Relaxed structures from a DFT study of a Si vacancy near the interface of SiO2 on Si0.75Ge0.25(110) strained to Si

They can include metastable forms and reference structures, such as a clean host or a free molecule. Learned potentials proposed many of the starting structures, and made any amorphous part.

A periodic cell (Ge24H6O73Si127, charge +1, net moment 1 μB), relaxed in HSE06:
230
Lattice="10.8886 0 0 0 11.5491 0 -0.1192 0.8476 31.2664" pbc="T T T"
Si 1.5 0.314 0.647
Si 1.516 4.087 0.567
Si 7.96 6.076 0.639
Si 7.927 2.158 0.67
Si 2.86 6.036 0.688
Si 1.462 7.897 0.668
Si 2.727 9.873 0.739
Si 2.899 2.193 0.806
Si 6.706 8.031 0.85
Si 8.059 9.938 0.808
Si 6.616 0.215 0.869
Si 6.68 4.132 0.857
Si -0.006 0.283 2.52
Si 9.491 2.185 2.482
Si 0.012 4.105 2.472
Si 9.486 6.005 2.478
Ge 0.005 7.933 2.585
Si 9.528 9.908 2.626
Si 4.022 6.034 2.728
Si 3.986 9.888 2.724
Si 5.342 0.229 2.806
Si 4.051 2.166 2.813
Ge 5.401 4.113 2.833
Ge 5.393 7.978 2.809
Si 8.152 2.167 4.481
Si 1.278 4.136 4.507
Si 8.198 6.016 4.509
Si 1.229 0.241 4.553
Si 6.779 0.262 4.637
Si 2.659 6.022 4.619
Si 1.288 7.915 4.629
Ge 8.178 9.875 4.615
Ge 2.603 2.172 4.662
Si 6.854 4.105 4.68
Si 6.82 7.915 4.689
Ge 2.635 9.873 4.66
Si 10.843 0.204 6.518
Ge 9.461 2.131 6.487
Ge -0.024 4.112 6.519
Si 4.071 6.006 6.522
Si 9.494 6.051 6.479
Si 5.45 0.218 6.579
Ge 4.067 2.169 6.609
Si 5.46 4.109 6.568
Si 5.425 7.932 6.586
Si 10.855 7.943 6.572
Si 4.075 9.859 6.583
Si 9.505 9.85 6.596
Ge 8.117 6.015 8.434
Si 8.118 2.141 8.469
Si 1.327 4.055 8.514
Si 6.769 4.054 8.497
Ge 2.702 6.004 8.497
Si 1.324 7.951 8.504
Si 6.741 7.958 8.539
Si 2.73 9.821 8.518
Si 8.137 9.85 8.514
Ge 1.337 11.765 8.479
Si 6.784 11.766 8.508
Si 2.695 2.17 8.556
Si 9.479 2.129 10.387
Ge 9.545 6.005 10.406
Si 9.495 9.844 10.437
Si 10.844 11.759 10.443
Si 4.006 2.141 10.489
Si -0.018 4.025 10.451
Ge 5.406 4.066 10.459
Si 4.073 6.029 10.453
Si 5.425 7.926 10.496
Si 0.007 7.971 10.467
Si 4.027 9.796 10.483
Ge 5.396 11.747 10.465
Si 8.1 2.108 12.29
Si 1.354 11.737 12.348
Si 2.67 2.127 12.415
Si 1.315 4.039 12.403
Si 6.767 4.026 12.406
Ge 2.667 6.005 12.394
Ge 8.132 5.976 12.39
Si 1.304 7.958 12.446
Si 2.713 9.83 12.436
Ge 8.158 9.823 12.432
Si 6.745 11.759 12.437
Si 6.738 7.905 12.452
Ge 9.506 2.123 14.182
Si 5.39 4.018 14.316
Si 9.554 5.985 14.296
Ge 0.041 11.707 14.331
Si 4 2.14 14.353
Si -0.002 4.05 14.351
Ge 4.056 5.994 14.4
Si 0.013 7.87 14.43
Si 5.421 7.957 14.423
Si 4.041 9.842 14.41
Si 9.53 9.781 14.404
Si 5.382 11.789 14.368
Ge 8.027 5.998 16.125
Ge 8.229 2.147 16.22
Si 6.741 4.007 16.206
Si 2.731 2.081 16.329
Si 8.124 9.919 16.276
Si 1.434 11.66 16.285
Si 6.748 11.797 16.277
Si 6.709 8.051 16.411
Si 2.738 9.709 16.392
Si 0.976 3.682 16.474
Ge 1.339 7.709 16.48
Si 1.998 5.542 17.559
Si 10.073 2.515 17.732
Si 9.174 6.527 18.066
Si 4.141 2.157 18.249
Si 5.634 3.982 18.244
Si 9.437 10.161 18.189
Si 5.43 11.752 18.232
Si 0.092 11.926 18.176
Si 10.717 8.194 18.312
Si 4.219 5.862 18.418
Si 5.303 7.94 18.37
Si 3.966 9.929 18.404
O 9.457 3.288 19.036
O 1.39 5.339 19.124
O 6.845 3.883 19.378
O 8.728 5.765 19.397
H 3.271 2.206 19.459
O 8.566 10.225 19.573
O 6.403 11.73 19.553
O 0.975 11.845 19.559
O 3.025 10.209 19.741
Si 8.37 4.208 19.785
O 6.144 7.716 19.788
O 3.717 5.992 20.001
Si 2.209 5.715 20.509
Si 1.738 10.809 20.549
Si 7.43 10.911 20.487
Si 0.328 8.076 20.61
O 0.783 9.58 20.955
O 1.459 7.014 21.099
O 8.62 4.072 21.343
H 9.95 7.811 21.296
Si 6.123 8.221 21.329
O 6.704 9.73 21.303
O 8.062 11.979 21.511
O 2.304 4.583 21.653
O 2.011 11.552 21.932
O 4.643 8.293 21.988
O 6.98 7.23 22.29
O 4.835 4.032 22.46
O 2.973 2.209 22.582
Si 3.239 3.788 22.706
O 6.492 2.03 22.935
Si 8.775 4.616 22.851
O 9.184 6.187 22.938
Si 7.629 0.893 23.003
Si 2.031 1.042 23.168
Si 6.001 3.474 23.457
O 9.95 3.779 23.544
O 7.31 4.422 23.526
Si 8.099 7.274 23.482
O 0.612 1.668 23.626
Si 4.447 8.403 23.597
O 8.414 8.867 23.665
O 8.919 1.389 23.8
O 7.001 11.18 23.751
O 3.239 9.384 23.964
Si 10.158 2.321 24.216
O 2.893 4.16 24.249
O 4.072 6.936 24.187
O 5.838 8.935 24.242
Si 7.235 9.738 24.401
O 2.659 11.855 24.465
O 0.811 10.114 24.828
O 5.322 3.386 24.932
H 0.398 9.257 24.93
O 7.85 6.807 25.027
Si 2.404 10.335 24.977
Si 3.885 3.872 25.514
Si 3.595 6.753 25.73
O 10.115 2.522 25.824
O 1.993 6.992 25.857
O 7.604 9.976 25.951
O 10.286 7.145 26.139
O 4.011 5.292 26.28
Si 8.81 6.462 26.292
O 9.055 4.868 26.352
H 6.658 0.745 26.47
O 3.283 2.74 26.481
O 2.898 10.08 26.502
O 4.369 7.893 26.555
Si 0.802 7.055 26.945
Si 9.468 3.441 26.989
Si 6.785 10.933 26.989
O 5.339 10.291 27.211
Si 4.089 9.307 27.285
O 8.12 7.037 27.63
O 8.146 2.802 27.676
O 1.417 1.335 27.801
Si 2.687 2.323 27.918
O 0.889 5.797 27.923
O 0.999 8.341 27.884
O 10.501 3.612 28.221
O 7.52 10.943 28.424
O 9.91 12.063 28.578
O 2.206 3.668 28.684
O 9.699 9.47 28.738
O 3.787 1.537 28.807
Si 0.82 4.483 28.832
O 3.868 8.89 28.837
Si 7.477 3.37 29.038
O 7.409 4.964 28.959
Si 7.426 6.561 29.004
Si 0.587 12.148 28.972
O 5.954 2.873 29.135
O 5.915 7.14 29.091
Si 0.372 9.214 29.071
O 1.145 10.635 29.135
Si 8.957 10.86 29.105
Si 4.806 2.086 29.932
Si 4.763 7.991 29.851
O 8.309 7.001 30.303
O 0.714 1.34 30.407
O 8.328 2.928 30.355
O 0.585 4.855 30.386
O 0.499 8.537 30.529
O 3.772 6.994 30.661
O 8.841 10.94 30.708
O 5.503 0.92 30.806
O 3.975 3.047 30.93
O 5.512 8.992 30.871
H 3.564 10.737 30.877
H 5.575 5.015 31.017

A periodic cell (Ge24H6O73Si127, charge +1, net moment 1 μB), relaxed in HSE06:
230
Lattice="10.8886 0 0 0 11.5491 0 -0.1192 0.8476 31.2664" pbc="T T T"
Si 1.499 0.315 0.641
Si 1.505 4.074 0.565
Si 7.927 2.16 0.668
Si 2.853 6.024 0.689
Si 7.956 6.076 0.672
Si 1.465 7.894 0.659
Si 2.726 9.874 0.725
Si 2.9 2.192 0.805
Si 8.066 9.939 0.815
Si 6.623 0.217 0.868
Si 6.678 4.131 0.866
Si 6.707 8.036 0.862
Si -0.005 0.301 2.512
Si 9.492 2.201 2.476
Si 0.01 4.119 2.462
Si 9.492 6.023 2.485
Ge 0.009 7.95 2.574
Si 9.534 9.925 2.627
Si 4.019 6.047 2.724
Si 3.984 9.906 2.709
Si 5.346 0.241 2.799
Si 4.054 2.176 2.807
Ge 5.396 4.125 2.834
Ge 5.384 7.995 2.808
Si 1.228 0.272 4.542
Si 8.153 2.196 4.472
Si 1.283 4.164 4.482
Si 8.196 6.047 4.502
Si 6.785 0.29 4.624
Ge 2.603 2.2 4.648
Si 2.659 6.051 4.611
Si 1.294 7.946 4.61
Ge 2.634 9.906 4.641
Ge 8.181 9.904 4.607
Si 6.856 4.133 4.674
Si 6.82 7.946 4.677
Si 10.843 0.249 6.505
Ge 9.463 2.176 6.477
Ge -0.024 4.156 6.477
Si 4.076 6.049 6.507
Si 9.5 6.098 6.459
Si 10.862 7.988 6.546
Si 5.452 0.262 6.556
Ge 4.069 2.21 6.589
Si 5.46 4.151 6.558
Si 5.422 7.979 6.565
Si 4.077 9.908 6.557
Si 9.512 9.893 6.581
Ge 8.116 6.077 8.402
Ge 1.329 0.273 8.468
Si 6.79 0.274 8.475
Si 2.696 2.225 8.528
Si 8.114 2.198 8.455
Si 1.334 4.113 8.452
Si 6.774 4.114 8.482
Ge 2.71 6.059 8.477
Si 1.342 8.012 8.465
Si 6.744 8.019 8.507
Si 2.739 9.891 8.492
Si 8.14 9.906 8.489
Ge 5.426 0.288 10.44
Si 9.47 2.202 10.375
Si -0.035 4.09 10.35
Ge 5.423 4.141 10.448
Si 4.086 6.1 10.428
Ge 9.546 6.084 10.364
Si 0.019 8.04 10.41
Si 9.483 9.892 10.419
Si 10.823 11.826 10.43
Si 4.022 2.218 10.45
Si 5.421 8.003 10.452
Si 4.046 9.889 10.45
Si 8.155 2.244 12.328
Si 1.305 4.118 12.258
Ge 2.653 6.067 12.333
Si 1.354 11.847 12.315
Si 2.693 2.221 12.37
Si 6.78 4.136 12.406
Ge 8.145 6.078 12.353
Si 6.661 7.942 12.444
Si 1.323 8.053 12.372
Si 2.712 9.939 12.382
Ge 8.125 9.868 12.407
Si 6.819 11.867 12.392
Si 4.108 2.161 14.259
Ge 9.576 2.332 14.251
Si 5.422 4.081 14.322
Si 0.116 4.259 14.255
Si 9.569 6.128 14.254
Si 0.024 8.028 14.328
Si 4.061 9.942 14.331
Si 5.477 11.832 14.302
Ge 0.044 11.869 14.305
Si 5.218 7.903 14.38
Si 9.536 9.93 14.351
Ge 3.773 5.84 14.504
Si 1.875 4.5 15.86
Ge 8.115 6.121 16.144
Si 2.873 2.358 16.214
Si 6.76 4.185 16.24
Si 6.728 8.107 16.193
Si 8.106 10.011 16.199
Si 6.812 11.94 16.237
Si 1.426 0.48 16.251
Ge 8.276 2.321 16.288
Ge 1.374 8.083 16.331
Si 2.716 10.062 16.26
Si 4.988 8.179 17.735
Si 0.511 4.492 17.799
Si 9.633 6.07 17.945
Si 10.001 2.506 17.999
Si 9.463 10.083 18.089
Si 4.183 2.353 18.208
Si 10.733 8.103 18.188
Si 0.074 11.906 18.156
Si 5.496 11.927 18.186
Si 5.681 4.175 18.335
Si 3.94 10.197 18.281
Si 4.813 6.274 19.072
O 1.297 4.574 19.256
O 8.797 5.584 19.284
H 3.25 2.303 19.369
O 9.267 2.935 19.403
O 6.808 3.835 19.484
O 8.603 10.19 19.48
O 6.397 11.657 19.527
O 0.9 11.667 19.557
O 3.354 6.115 19.719
O 3.127 10.332 19.698
Si 8.334 4.156 19.896
O 5.855 7.026 20.098
Si 2.046 5.449 20.396
Si 7.401 10.735 20.397
Si 0.305 7.991 20.48
Si 1.775 10.724 20.541
O 1.104 6.642 20.918
O 1.071 9.336 20.942
O 6.673 9.406 20.979
H 9.881 7.958 21.145
Si 6.042 7.979 21.403
O 8.492 4.221 21.463
O 7.984 11.715 21.53
O 2.481 4.53 21.635
O 1.967 11.51 21.919
O 4.603 8.261 22.078
O 4.935 3.978 22.507
O 6.928 7.147 22.467
O 3.049 2.135 22.583
Si 3.339 3.713 22.72
O 6.592 2.002 22.915
Si 7.652 0.793 22.982
Si 8.783 4.632 22.974
O 9.205 6.2 23.1
Si 2.062 0.995 23.16
Si 6.079 3.405 23.524
O 9.981 3.732 23.535
O 0.673 1.663 23.644
Si 8.087 7.267 23.602
O 9.002 1.278 23.691
O 7.364 4.367 23.724
Si 4.414 8.366 23.685
O 8.364 8.869 23.723
O 6.959 11.165 23.813
O 3.16 9.294 24.027
Si 10.175 2.262 24.189
O 2.954 4.095 24.25
O 4.094 6.881 24.253
O 5.781 8.949 24.331
Si 7.191 9.73 24.478
O 2.682 11.791 24.453
O 0.773 10.135 24.905
O 5.347 3.261 24.97
Si 2.374 10.302 25.02
O 7.816 6.827 25.142
H 0.326 9.302 25.053
Si 3.92 3.799 25.532
O 10.052 2.461 25.797
Si 3.61 6.682 25.789
O 2.007 6.898 25.909
O 7.587 9.976 26.016
O 10.297 7.132 26.153
O 4.053 5.216 26.307
O 9.079 4.851 26.364
Si 8.829 6.446 26.351
H 6.607 0.734 26.54
O 3.282 2.681 26.49
O 2.89 10.053 26.538
O 4.35 7.843 26.617
Si 9.458 3.401 26.976
Si 0.803 7.021 26.974
Si 6.755 10.922 27.054
Si 4.069 9.27 27.326
O 5.322 10.25 27.266
O 8.127 2.793 27.672
O 8.178 7.024 27.702
O 1.408 1.308 27.799
Si 2.678 2.292 27.928
O 1.006 8.326 27.889
O 0.837 5.782 27.975
O 10.508 3.551 28.198
O 7.5 10.933 28.482
O 9.898 12.049 28.581
O 2.199 3.649 28.675
O 9.694 9.456 28.735
O 3.772 1.513 28.83
Si 0.8 4.439 28.839
O 3.843 8.863 28.878
Si 7.464 3.359 29.037
O 7.395 4.954 28.974
Si 7.436 6.548 29.046
Si 0.575 12.133 28.975
O 5.941 2.86 29.126
O 5.931 7.144 29.112
Si 0.367 9.198 29.071
O 1.133 10.622 29.143
Si 8.955 10.843 29.123
Si 4.8 2.079 29.937
Si 4.766 7.975 29.877
O 8.319 6.982 30.343
O 0.707 1.339 30.402
O 8.32 2.917 30.351
O 0.56 4.793 30.397
O 0.493 8.521 30.529
O 3.79 6.963 30.681
O 8.871 10.921 30.728
O 5.503 0.918 30.811
O 3.975 3.052 30.928
O 5.508 8.991 30.887
H 3.561 10.746 30.861
H 5.581 5.023 31.019

A periodic cell (Ge24H6O73Si127), relaxed in HSE06:
230
Lattice="10.8886 0 0 0 11.5491 0 -0.1192 0.8476 31.2664" pbc="T T T"
Si 1.516 4.088 0.572
Si 7.962 6.078 0.644
Si 1.501 0.314 0.658
Si 7.93 2.159 0.677
Si 2.861 6.037 0.698
Si 1.463 7.898 0.678
Si 2.9 2.195 0.812
Si 2.729 9.873 0.751
Si 8.06 9.94 0.816
Si 6.616 0.217 0.874
Si 6.682 4.133 0.865
Si 6.706 8.032 0.856
Si -0.004 0.282 2.529
Si 9.492 2.184 2.491
Si 0.015 4.104 2.478
Si 9.487 6.004 2.484
Ge 0.007 7.932 2.596
Si 9.528 9.907 2.635
Si 4.022 6.034 2.738
Si 3.989 9.887 2.735
Si 5.345 0.23 2.812
Si 4.052 2.166 2.82
Ge 5.404 4.113 2.841
Ge 5.396 7.977 2.817
Si 8.155 2.165 4.492
Si 1.28 4.134 4.516
Si 8.201 6.014 4.518
Si 1.231 0.239 4.564
Si 6.781 0.26 4.647
Si 2.664 6.02 4.634
Si 1.292 7.913 4.641
Ge 8.181 9.873 4.627
Ge 2.608 2.17 4.672
Si 6.855 4.103 4.69
Si 6.822 7.912 4.699
Ge 2.64 9.871 4.672
Si 10.847 0.201 6.53
Ge 9.464 2.128 6.5
Ge -0.019 4.11 6.53
Si 4.07 6.003 6.546
Si 9.497 6.049 6.489
Si 5.455 0.215 6.591
Ge 4.07 2.166 6.623
Si 5.463 4.107 6.581
Si 5.429 7.927 6.6
Si 10.86 7.939 6.584
Si 9.508 9.847 6.609
Si 4.079 9.855 6.597
Ge 8.122 6.012 8.445
Si 8.122 2.139 8.482
Si 1.331 4.054 8.527
Si 6.771 4.051 8.511
Ge 2.713 6 8.531
Si 1.328 7.944 8.518
Si 2.733 9.816 8.532
Si 8.142 9.843 8.529
Ge 1.339 11.76 8.494
Si 6.789 11.761 8.522
Si 2.697 2.167 8.569
Si 6.743 7.953 8.554
Si 9.482 2.127 10.403
Ge 9.549 6 10.42
Si 4.011 2.142 10.501
Si -0.009 4.023 10.465
Ge 5.411 4.07 10.47
Si 4.062 6.024 10.504
Si 5.428 7.913 10.51
Si 0.019 7.961 10.485
Si 4.032 9.785 10.497
Si 9.498 9.831 10.457
Ge 5.395 11.742 10.477
Si 10.842 11.753 10.457
Si 8.09 2.113 12.298
Si 2.67 2.128 12.425
Si 6.75 4.026 12.435
Si 1.341 4.062 12.405
Ge 8.125 5.971 12.393
Si 2.714 9.818 12.45
Ge 8.145 9.801 12.443
Si 1.363 11.731 12.353
Si 6.752 11.752 12.447
Ge 2.747 5.996 12.503
Si 1.332 7.924 12.455
Si 6.714 7.891 12.487
Ge 9.511 2.124 14.179
Si 4.026 2.156 14.346
Si 0.005 4.05 14.341
Si 5.334 4.1 14.305
Si 9.556 5.984 14.296
Ge 0.039 11.703 14.33
Si 5.348 7.841 14.421
Si 0.023 7.865 14.429
Si 4.066 9.806 14.409
Si 9.534 9.774 14.403
Si 5.374 11.78 14.366
Ge 3.832 5.954 14.746
Ge 8.019 5.994 16.119
Ge 8.226 2.158 16.213
Si 6.723 4.006 16.168
Si 2.731 2.087 16.307
Si 8.114 9.911 16.266
Si 1.441 11.662 16.279
Si 6.754 11.801 16.268
Si 6.69 8.049 16.377
Si 2.738 9.706 16.378
Si 0.988 3.697 16.46
Ge 1.343 7.707 16.482
Si 2.033 5.56 17.516
Si 10.08 2.528 17.717
Si 9.156 6.541 18.057
Si 4.14 2.17 18.226
Si 5.631 3.998 18.213
Si 9.426 10.167 18.177
Si 5.425 11.763 18.218
Si 0.086 11.929 18.16
Si 10.698 8.205 18.299
Si 4.211 5.876 18.406
Si 5.304 7.946 18.35
Si 3.967 9.935 18.387
O 9.456 3.283 19.035
O 1.401 5.321 19.093
H 3.275 2.212 19.442
O 6.84 3.891 19.356
O 8.73 5.768 19.395
O 8.555 10.249 19.566
O 6.378 11.74 19.56
O 0.959 11.839 19.556
O 3.03 10.221 19.733
Si 8.365 4.211 19.763
O 6.143 7.73 19.78
O 3.723 5.986 20.003
Si 2.203 5.704 20.475
Si 1.734 10.806 20.534
Si 7.417 10.923 20.477
Si 0.322 8.072 20.588
O 0.798 9.567 20.954
O 1.446 6.998 21.075
O 8.598 4.072 21.331
H 9.955 7.821 21.302
Si 6.121 8.23 21.316
O 6.706 9.738 21.308
O 8.048 11.987 21.512
O 2.292 4.578 21.637
O 2 11.551 21.925
O 4.644 8.304 21.986
O 6.97 7.238 22.289
O 4.824 4.033 22.456
O 2.964 2.21 22.586
Si 3.225 3.791 22.691
Si 8.761 4.615 22.833
O 6.477 2.029 22.944
O 9.174 6.185 22.935
Si 7.617 0.894 23.001
Si 2.019 1.039 23.157
Si 5.989 3.477 23.452
O 9.935 3.778 23.533
O 7.3 4.423 23.521
Si 8.093 7.276 23.473
O 0.6 1.666 23.621
Si 4.448 8.407 23.591
O 8.412 8.867 23.666
O 8.905 1.39 23.807
O 6.994 11.182 23.756
O 3.239 9.386 23.967
Si 10.147 2.323 24.208
O 2.882 4.167 24.238
O 4.07 6.941 24.185
O 5.834 8.936 24.251
Si 7.232 9.739 24.399
O 2.643 11.856 24.462
O 0.81 10.098 24.842
O 5.312 3.397 24.929
H 0.418 9.226 24.867
O 7.846 6.81 25.023
Si 2.402 10.335 24.976
Si 3.871 3.878 25.502
Si 3.586 6.758 25.725
O 10.112 2.53 25.818
O 1.984 7.003 25.851
O 7.606 9.976 25.95
O 10.279 7.148 26.143
O 3.992 5.295 26.276
Si 8.802 6.467 26.29
O 9.05 4.873 26.354
H 6.653 0.742 26.471
O 3.272 2.744 26.473
O 2.905 10.089 26.501
O 4.359 7.891 26.559
Si 0.798 7.061 26.944
Si 9.468 3.445 26.987
Si 6.788 10.93 26.989
O 5.345 10.283 27.218
Si 4.088 9.308 27.287
O 8.112 7.041 27.629
O 8.149 2.804 27.68
O 1.419 1.338 27.806
Si 2.687 2.328 27.915
O 0.892 5.801 27.919
O 0.999 8.343 27.888
O 10.504 3.618 28.216
O 7.526 10.946 28.421
O 9.914 12.065 28.585
O 2.208 3.673 28.681
O 9.702 9.472 28.743
O 3.794 1.545 28.8
Si 0.823 4.488 28.83
O 3.866 8.892 28.84
Si 7.48 3.373 29.042
O 7.412 4.967 28.957
Si 7.423 6.564 29.006
Si 0.591 12.15 28.979
O 5.957 2.878 29.138
O 5.911 7.139 29.092
Si 0.375 9.216 29.077
O 1.149 10.637 29.136
Si 8.959 10.862 29.11
Si 4.808 2.09 29.933
Si 4.761 7.993 29.856
O 8.306 7.005 30.304
O 0.719 1.34 30.413
O 8.331 2.931 30.359
O 0.59 4.858 30.385
O 0.504 8.54 30.534
O 3.771 6.998 30.666
O 8.839 10.942 30.712
O 5.505 0.924 30.806
O 3.97 3.048 30.928
O 5.516 8.994 30.871
H 3.561 10.738 30.884
H 5.582 5.013 31.02

A periodic cell (Ge24H6O73Si127), relaxed in HSE06:
230
Lattice="10.8886 0 0 0 11.5491 0 -0.1192 0.8476 31.2664" pbc="T T T"
Si 1.516 4.088 0.572
Si 7.962 6.078 0.644
Si 1.501 0.314 0.658
Si 7.931 2.159 0.677
Si 2.861 6.037 0.698
Si 1.463 7.898 0.678
Si 2.9 2.194 0.812
Si 2.73 9.873 0.751
Si 8.06 9.94 0.816
Si 6.616 0.217 0.873
Si 6.682 4.133 0.864
Si 6.706 8.032 0.856
Si -0.004 0.282 2.529
Si 9.492 2.184 2.491
Si 0.015 4.104 2.478
Si 9.487 6.004 2.484
Ge 0.007 7.932 2.596
Si 9.528 9.907 2.635
Si 4.022 6.033 2.738
Si 3.989 9.887 2.735
Si 5.345 0.23 2.812
Si 4.052 2.166 2.82
Ge 5.404 4.113 2.841
Ge 5.396 7.977 2.817
Si 8.156 2.165 4.492
Si 1.28 4.134 4.516
Si 8.201 6.014 4.518
Si 1.232 0.239 4.564
Si 6.782 0.26 4.647
Si 2.664 6.02 4.634
Si 1.292 7.913 4.641
Ge 8.181 9.873 4.627
Ge 2.608 2.17 4.672
Si 6.855 4.103 4.69
Si 6.822 7.912 4.699
Ge 2.64 9.871 4.672
Si 10.847 0.201 6.53
Ge 9.465 2.128 6.5
Ge -0.019 4.11 6.53
Si 4.07 6.003 6.546
Si 9.497 6.049 6.489
Si 5.455 0.215 6.591
Ge 4.071 2.166 6.623
Si 5.463 4.107 6.581
Si 5.429 7.927 6.6
Si 10.86 7.939 6.584
Si 9.508 9.846 6.609
Si 4.079 9.855 6.597
Ge 8.122 6.012 8.445
Si 8.122 2.139 8.482
Si 1.331 4.054 8.526
Si 6.771 4.051 8.511
Ge 2.713 6 8.531
Si 1.328 7.944 8.518
Si 2.733 9.816 8.532
Si 8.142 9.843 8.529
Ge 1.339 11.76 8.494
Si 6.789 11.761 8.522
Si 2.697 2.166 8.568
Si 6.743 7.953 8.554
Si 9.482 2.127 10.403
Ge 9.55 6 10.42
Si 4.011 2.142 10.501
Si -0.009 4.023 10.465
Ge 5.411 4.069 10.47
Si 4.062 6.024 10.504
Si 5.428 7.913 10.51
Si 0.019 7.961 10.485
Si 4.032 9.785 10.497
Si 9.498 9.831 10.457
Ge 5.395 11.741 10.477
Si 10.842 11.753 10.457
Si 8.09 2.113 12.298
Si 2.67 2.128 12.425
Si 6.75 4.025 12.434
Si 1.341 4.062 12.405
Ge 8.125 5.971 12.393
Si 2.714 9.818 12.45
Ge 8.145 9.801 12.443
Si 1.364 11.731 12.353
Si 6.752 11.752 12.447
Ge 2.747 5.996 12.503
Si 1.332 7.924 12.455
Si 6.715 7.891 12.487
Ge 9.511 2.124 14.179
Si 4.026 2.156 14.346
Si 0.005 4.05 14.341
Si 5.334 4.1 14.305
Si 9.556 5.983 14.295
Ge 0.039 11.703 14.33
Si 5.348 7.841 14.42
Si 0.023 7.865 14.429
Si 4.066 9.806 14.409
Si 9.534 9.774 14.403
Si 5.374 11.779 14.366
Ge 3.832 5.954 14.746
Ge 8.019 5.994 16.119
Ge 8.226 2.158 16.213
Si 6.723 4.006 16.168
Si 2.731 2.087 16.307
Si 8.114 9.911 16.266
Si 1.441 11.662 16.278
Si 6.754 11.8 16.268
Si 6.69 8.049 16.377
Si 2.738 9.706 16.378
Si 0.988 3.696 16.46
Ge 1.343 7.707 16.482
Si 2.033 5.56 17.516
Si 10.08 2.528 17.717
Si 9.156 6.541 18.057
Si 4.14 2.17 18.226
Si 5.631 3.998 18.213
Si 9.426 10.167 18.177
Si 5.425 11.762 18.217
Si 0.086 11.929 18.16
Si 10.698 8.205 18.299
Si 4.211 5.876 18.406
Si 5.304 7.946 18.35
Si 3.967 9.935 18.387
O 9.456 3.283 19.035
O 1.401 5.321 19.093
H 3.275 2.212 19.442
O 6.84 3.891 19.356
O 8.73 5.768 19.395
O 8.555 10.249 19.565
O 6.377 11.74 19.56
O 0.959 11.839 19.556
O 3.03 10.221 19.733
Si 8.365 4.211 19.763
O 6.143 7.729 19.78
O 3.723 5.986 20.003
Si 2.203 5.704 20.475
Si 1.734 10.805 20.534
Si 7.417 10.923 20.477
Si 0.322 8.072 20.588
O 0.798 9.567 20.954
O 1.446 6.998 21.075
O 8.598 4.072 21.331
H 9.955 7.821 21.302
Si 6.121 8.23 21.316
O 6.706 9.737 21.308
O 8.048 11.987 21.512
O 2.292 4.578 21.637
O 2.001 11.55 21.925
O 4.644 8.304 21.986
O 6.97 7.238 22.288
O 4.824 4.033 22.456
O 2.964 2.21 22.586
Si 3.225 3.791 22.69
Si 8.761 4.615 22.833
O 6.476 2.029 22.944
O 9.174 6.185 22.935
Si 7.617 0.894 23.001
Si 2.019 1.039 23.157
Si 5.989 3.477 23.452
O 9.935 3.778 23.533
O 7.299 4.423 23.521
Si 8.093 7.275 23.473
O 0.6 1.665 23.621
Si 4.448 8.406 23.591
O 8.412 8.867 23.665
O 8.905 1.389 23.807
O 6.994 11.182 23.756
O 3.239 9.386 23.967
Si 10.147 2.323 24.208
O 2.882 4.167 24.238
O 4.07 6.941 24.185
O 5.834 8.936 24.251
Si 7.233 9.738 24.398
O 2.643 11.856 24.462
O 0.81 10.098 24.842
O 5.312 3.397 24.929
H 0.418 9.226 24.866
O 7.846 6.81 25.023
Si 2.402 10.335 24.976
Si 3.871 3.877 25.502
Si 3.586 6.758 25.724
O 10.112 2.53 25.818
O 1.984 7.003 25.85
O 7.606 9.976 25.949
O 10.279 7.148 26.143
O 3.992 5.295 26.275
Si 8.802 6.467 26.289
O 9.05 4.873 26.354
H 6.653 0.742 26.471
O 3.272 2.744 26.473
O 2.905 10.089 26.501
O 4.359 7.891 26.559
Si 0.798 7.061 26.944
Si 9.468 3.445 26.987
Si 6.788 10.93 26.989
O 5.345 10.283 27.217
Si 4.088 9.308 27.287
O 8.112 7.041 27.629
O 8.149 2.804 27.68
O 1.419 1.338 27.806
Si 2.688 2.328 27.915
O 0.892 5.801 27.918
O 0.999 8.343 27.888
O 10.504 3.618 28.216
O 7.526 10.945 28.421
O 9.914 12.065 28.585
O 2.208 3.673 28.681
O 9.702 9.472 28.743
O 3.794 1.545 28.8
Si 0.823 4.488 28.83
O 3.867 8.892 28.839
Si 7.48 3.373 29.042
O 7.412 4.967 28.957
Si 7.424 6.564 29.006
Si 0.591 12.15 28.979
O 5.957 2.878 29.138
O 5.911 7.139 29.092
Si 0.375 9.216 29.077
O 1.149 10.637 29.136
Si 8.959 10.862 29.11
Si 4.808 2.09 29.933
Si 4.762 7.993 29.856
O 8.306 7.005 30.304
O 0.719 1.34 30.413
O 8.331 2.931 30.358
O 0.59 4.858 30.385
O 0.504 8.54 30.534
O 3.771 6.998 30.666
O 8.839 10.942 30.711
O 5.505 0.924 30.806
O 3.971 3.048 30.927
O 5.516 8.994 30.871
H 3.561 10.738 30.884
H 5.582 5.013 31.02
